First-principles data

Q: What does r2SCAN ΔSCF on r2SCAN+rVV10 geometries give for a C atom (in C6H18N3Zr; bonded to 3 H and N; one of 6 alike) of the adsorbed product of the step O-H* + Zr(NMe2)4 → O-Zr(NMe2)3* + HNMe2 on SiO2(101) (α-cristobalite, single SiOH: 4.9 nm⁻²) (surface coverage 0.61 nm⁻²) (remark: its lab check passed, but had no case like this; the product may have lower forms)?
A: The C 1s binding energy (referenced to the vacuum level of the adsorbate-free surface, calibrated to one measured line) is 290.67 eV.

Task: estimate the PBEsol ΔSCF on r2SCAN+rVV10 geometries result for a C atom (bonded to 3 C and Ru; one of 3 alike) of intact adsorbed (2,4-dimethylpentadienyl)(ethylcyclopentadienyl)ruthenium on bare Ru(0001) (coverage 0.99 per nm²) (remark: its lab check passed, but had no case like this; partly dissociated, with a bond stretched by over 18%).
Answer: E_B(C 1s) (E_F = 0, calibrated to one experimental line) 284.94 eV

Q: What does HSE06 ΔSCF on r2SCAN+rVV10 geometries give for a C atom (in CH3; bonded to 3 H, and to Si of the surface; one of 2 alike) of reacted InMe3 (split into CH3In (on Si) and 2 × CH3 (on Si)) on H-terminated Si(100)-(2×1) (one H per dimer atom) (surface coverage 0.85 nm⁻²) (remark: its lab check passed, but had no case like this; other products may be lower)?
A: The C 1s binding energy (referenced to the vacuum level of the adsorbate-free surface, calibrated to one measured line) is 288.94 eV.

Task: estimate the r2SCAN ΔSCF on r2SCAN+rVV10 geometries result for a C atom (bonded to H and 2 C, and to Mo of the surface; C-C 1.43 to 1.45 Å, C-surface Mo 2.58 Å; one of 2 alike) of intact adsorbed benzotriazole on bare Mo(110) (coverage 0.89 per nm²) (remark: its lab check passed, but had no case like this).
Answer: E_B(C 1s) (E_F = 0, calibrated to one experimental line) 284.64 eV

Task: estimate the r2SCAN ΔSCF on r2SCAN+rVV10 geometries result for a C atom (in C7H9Ru; bonded to 3 H and C) of the adsorbed product of the step O-H* + Ru(EtCp)(dmpd) → O-Ru(EtCp)* + Hdmpd (dmpd = 2,4-dimethylpentadienyl) on HfO2(-111) (monoclinic, hydroxylated, 2.3 terminal OH nm⁻² + 2.3 bridging OH nm⁻²) (surface coverage 0.76 nm⁻²) (remark: its lab check passed, but had no case like this; the product may have lower forms).
Answer: C 1s binding energy (referenced to the vacuum level of the adsorbate-free surface, calibrated to one measured line) 289.77 eV